* pristine Si(100) in the p(2×2) buckled-dimer reconstruction after an uptake of 13.5 Br atoms nm⁻², recoil ejection of Si2Br5 from the surface, kick along the outward normal to the group Si2Br5 as a whole, which has 1 Si-Si bond to the surface and whose Si lies 3.48 Å below the highest atom, 1.18 nm² cell at 0 K: r2SCAN molecular dynamics (remark: not checked against measurements; may be off, as the trajectory didn't conserve energy well) outward E_kin of Si2Br5 after escape (estimate for 1.925 eV recoil) 0.05 eV